Computed values

formula; symmetry; functional; result
PbTi2O6; C2/m; r²SCAN; "average phonon frequency of the Pb atoms 116 cm^-1; average phonon frequency of the Ti atoms 315 cm^-1; average phonon frequency of the O atoms 419 cm^-1"
Y2Zr2O7; C2/m; r²SCAN; "average phonon frequency of the Y atoms 191 cm^-1; average phonon frequency of the Zr atoms 248 cm^-1; average phonon frequency of the O atoms 403 cm^-1"
Ba122; I4/mmm, #139; r²SCAN; "average phonon frequency of the Ba atoms 78 cm^-1; average phonon frequency of the Fe atoms 184 cm^-1; average phonon frequency of the As atoms 160 cm^-1"
La2(CN2)3; C2/m, #12; r²SCAN; "average phonon frequency of the La atoms 128 cm^-1; average phonon frequency of the C atoms 852 cm^-1; average phonon frequency of the N atoms 552 cm^-1"